Calculated properties

rev-vdW-DF2//r²SCAN+rVV10 run on AlH3(NMe3) adsorbed on hydroxylated α-Al2O3(0001), with 15.3 bridging OH per nm², molecular adsorption, coverage 0.73 nm⁻² (remark: not checked against measurements) finished: adsorption energy, negative when adsorption is favourable = -1.06 eV
LAK on r²SCAN geometries run on amorphous indium gallium zinc oxide with an atomic ratio of In:Ga:Zn = 3:1:2, In atom (bonded to 5 O at 2.04 to 2.34 Å), non-defective cell, melt-quench realization 7 (remark: such values missed their lab check, which had only other elements; a learned potential made the glass) finished: QCC C_Q for In-115 = -379 MHz